MgPt9Al2 (space group P4/mmm, no. 123), neutral aluminum monovacancy, 48-atom cell, chemical potentials of the pure elements / DFT-r2SCAN (remark: doubtful) / formation energy: 3.48 eV
InAl2AsSb2 (space group P1), neutral O interstitial, 48-atom cell, from the pure elements / DFT-r2SCAN (remark: doubtful) / formation energy: -1.70 eV
CaCu2Bi2O4Se2 (space group I4/mmm, no. 139), neutral bismuth monovacancy, 33-atom cell, chemical potentials of the pure elements / r2SCAN+D3(BJ) / formation energy: 8.20 eV
K2Cr2O7 (space group C2/c, no. 15), neutral chromium monovacancy, 44-atom cell, chemical potentials of the pure elements / DFT-PBEsol (remark: doubtful: the cell isn't fully relaxed) / formation energy: 14.44 eV
In3Ga4As7 (space group R3, no. 146), neutral indium interstitial, 28-atom cell, chemical potentials of the pure elements / DFT-r2SCAN (remark: doubtful) / formation energy: 3.12 eV
Zr2S3 (space group P-31c, no. 163), neutral sulfur interstitial, supercell of 40 atoms, under sulfur-rich conditions / DFT-PBEsol / formation energy: 1.44 eV
BeZn3S2Se2 (space group Cmm2), neutral Se vacancy, 32-atom cell, from the pure elements / DFT-PBEsol / formation energy: 3.19 eV
GaAl4P4As (space group Cm, no. 8), neutral aluminum-on-phosphorus antisite defect (site 2 of 4), 30-atom cell, chemical potentials of the pure elements / SevenNet-0 (machine-learned potential) / formation energy: 2.83 eV
Pd3CuO6 (space group Cmmm), neutral Pd vacancy (4-fold site), 30-atom cell, from the pure elements / DFT-PBEsol / formation energy: 3.41 eV
Sc4AuAg2In (space group R-3m), neutral Au vacancy, 32-atom cell, from the pure elements / DFT-r2SCAN / formation energy: 2.82 eV
YRhNiB2C (space group I-4m2, no. 119), neutral rhodium-on-nickel antisite defect, 30-atom cell, chemical potentials of the pure elements / DFT-PBEsol / formation energy: 0.13 eV
Hf4SiN3 (space group P63/mmc), neutral Si interstitial, 48-atom cell, from the pure elements / DFT-HSE06 (remark: doubtful: it includes the strain energy of another functional's geometry) / formation energy: 1.15 eV